{"compound": "glassy InGaZnO4", "system": "O atom (neighbours Ga at 1.81 Å (which has 4 O), Zn at 1.97 Å (4 O), In at 2.08 Å (6 O)), non-defective cell, melt-quench realization 6", "method": "HSE06 ΔSCF on r2SCAN geometries", "remark": "not checked against measurements; a learned potential made the glass", "O 1s binding energy relative to the average for oxygen in the defect-free film [eV]": -0.15}